Formula  Functional  Remark  Result
isolated Mo adatom on 2 ML of pseudomorphic Mo on W(110)  r2SCAN+rVV10  not checked against measurements; the added element's arrangement is assumed  hopping diffusion barrier E_hop along the lowest-barrier direction 0.615 eV
single Ru adatom on the Cu_0.75Mo_0.25 top layer of Cu(100)  r2SCAN+rVV10  not checked against measurements; the added element's arrangement is assumed  hopping diffusion barrier E_hop along the lowest-barrier direction 1.197 eV; surface exchange barrier 0.884 eV
Cu_1 on Ni(100)  RPBE  the same calculation in r2SCAN+rVV10 missed its lab check on barriers  hopping diffusion barrier E_hop along the lowest-barrier direction 0.482 eV
a single W adatom on Mo(110) with Al in a quarter of its top layer  r2SCAN+rVV10  not checked against measurements; the added element's arrangement is assumed  hopping diffusion barrier E_hop along the lowest-barrier direction 1.571 eV